[r²SCAN] a-InGaZnO4 cooled at a rate of 270 × 10¹² K/s, O atom (bonded to 2 Ga and 1 Zn; 2.79 Å from the defect) at an O vacancy holding two H (charge +2; as one H on metal and a hydroxyl; the missing O was bonded to 1 In, 1 Ga and 2 Zn; nearest metals Ga at 1.8 Å, In at 2.1 Å, Zn at 2.4 Å, Zn at 2.5 Å and In at 3.5 Å) (remark: such values missed their lab check; a learned potential made the glass): electric quadrupole coupling constant C_Q of the O-17 nucleus = 6.06 MHz, ηQ = 0.55